An ordered monolayer of the amine C8H19N (R-NH2 → RNH2*, R = octyl) on unmodified aluminum (111) (packing density 3.63 molecules/nm², 1 per supercell) was studied in BEEF-vdW on rev-vdW-DF2 geometries (remark: not checked against measurements), where its work function Φ of the uncoated substrate equals 4.29 eV.
Within rev-vdW-DF2, an ordered monolayer of the phosphonic acid C11H23O3P (R-PO(OH)2 → RPO3H* + ½ H2, R = undec-10-enyl) on unmodified platinum (111) (packing density 5 molecules/nm², 1 per supercell) (remark: not checked against measurements) is found to have a work function Φ of the uncoated substrate of 5.98 eV.
An ordered monolayer of the thiol C11H25NS (R-SH → RS* + ½ H2, R = 11-aminoundecyl) on unmodified copper (100) (packing density 3.94 molecules/nm², 1 per supercell) was studied in rev-vdW-DF2 (remark: not checked against measurements), where its work function Φ of the uncoated substrate equals 4.84 eV.
An ordered monolayer of the sulfonic acid C12H26O3S (R-SO3H → RSO3* + H*, R = dodecyl, H* on a surface anion) on bare RuO2(110) (2.55 molecules per nm², 1 per cell) was studied in BEEF-vdW on rev-vdW-DF2 geometries (remark: not checked against measurements; r2SCAN+rVV10's magnetism here may be an artefact), where its work function Φ of the uncoated substrate equals 5.78 eV.
An ordered monolayer of the alcohol C10H5F17O (R-OH → RO* + ½ H2, R = 1H,1H,2H,2H-perfluorodecyl) on unmodified iridium (111) (packing density 2.24 molecules/nm², 1 per supercell) was studied in optB88-vdW on rev-vdW-DF2 geometries (remark: not checked against measurements; noisy by about 0.05 eV), where its work function Φ of the uncoated substrate equals 5.77 eV.
An ordered monolayer of the phosphonic acid C6H7O3P (R-PO(OH)2 → RPO3H* + ½ H2, R = phenyl) on unmodified niobium (110) (packing density 5.21 molecules/nm², 2 per supercell) was studied in optB88-vdW on rev-vdW-DF2 geometries (remark: not checked against measurements; noisy by about 0.05 eV), where its work function Φ of the uncoated substrate equals 4.70 eV.
An ordered monolayer of the carboxylic acid C13H23F3O2 (R-COOH → RCOO* + ½ H2, R = 12,12,12-trifluorododecyl) on unmodified nickel (111) (packing density 3.21 molecules/nm², 1 per supercell) was studied in optB88-vdW on rev-vdW-DF2 geometries (remark: not checked against measurements; noisy by about 0.05 eV), where its work function Φ of the uncoated substrate equals 5.38 eV.
Within BEEF-vdW on rev-vdW-DF2 geometries, an ordered monolayer of the thiol C11H24OS (R-SH → RS* + ½ H2, R = 11-hydroxyundecyl) on unmodified gold (111) (packing density 4.58 molecules/nm², 1 per supercell) (remark: not checked against measurements; without the herringbone reconstruction) is found to have a work function Φ of the uncoated substrate of 5.34 eV.
Within optB88-vdW on rev-vdW-DF2 geometries, an ordered monolayer of the sulfonic acid C10H5F17O3S (R-SO3H → RSO3* + ½ H2, R = 1H,1H,2H,2H-perfluorodecyl) on unmodified tantalum (110) (packing density 3.72 molecules/nm², 2 per supercell) (remark: not checked against measurements; noisy by about 0.05 eV) is found to have a work function Φ of the uncoated substrate of 4.99 eV.
An ordered monolayer of the amine C10H6F17N (R-NH2 → RNH2*, R = 1H,1H,2H,2H-perfluorodecyl) on unmodified titanium (0001) (packing density 3.37 molecules/nm², 1 per supercell) was studied in BEEF-vdW on rev-vdW-DF2 geometries (remark: not checked against measurements; r2SCAN+rVV10's magnetism here may be an artefact), where its work function Φ of the uncoated substrate equals 4.53 eV.